VS<sub>2</sub> (vanadium disulfide), two-dimensional crystal, uniaxial Δa/a<sub>0</sub> = +1.5%, with a the shortest lattice vector; DFT (PBE); ionization energy 5.86 eV
CdBr<sub>2</sub> (cadmium(II) bromide), two-dimensional crystal; rSCAN; ionization energy 7.67 eV
MoTe<sub>2</sub> (molybdenum ditelluride), two-dimensional crystal, biaxially strained in plane by +2.4%; DFT-LDA; ionization energy 5.25 eV
HfSe3, sheet; HSE06 hybrid DFT; ionization energy 5.69 eV
GeS (germanium monosulfide), two-dimensional crystal; AM05; ionization energy 4.62 eV
LiBr (lithium bromide), two-dimensional crystal; HSE06 hybrid DFT; ionization energy 8.12 eV
GaIn<sub>3</sub>Te<sub>2</sub>Se<sub>2</sub>, two-dimensional crystal, uniaxial strain ε<sub>yy</sub> = +2%, y in-plane and ⊥ shortest lattice vector; DFT-LDA (remark: doubtful); ionization energy 5.74 eV
ordered Mg<sub>0.5</sub>Hg<sub>0.5</sub>Cl<sub>2</sub>, two-dimensional crystal; HSE06 hybrid DFT; ionization energy 8.54 eV